Simulation summary

## ThIr2Si2 (P4/nmm)
r2SCAN results
G: 91.9 GPa
elastic modulus: 240 GPa
lateral contraction ratio ν: 0.30
ρ: 12.9 g/cm³
bulk modulus (K): 204 GPa
Ranganathan–Ostoja-Starzewski anisotropy index: 0.05

## Ag2GeS3 (P2_1/c)
r2SCAN results
G: 13.1 GPa
elastic modulus: 35.3 GPa
lateral contraction ratio ν: 0.35
ρ: 4.78 g/cm³
bulk modulus (K): 38.6 GPa
Ranganathan–Ostoja-Starzewski anisotropy index: 0.17
experimental value: Ag2GeS3 (orthorhombic, Cmc21): density 4.82 g/cm³ (experimental)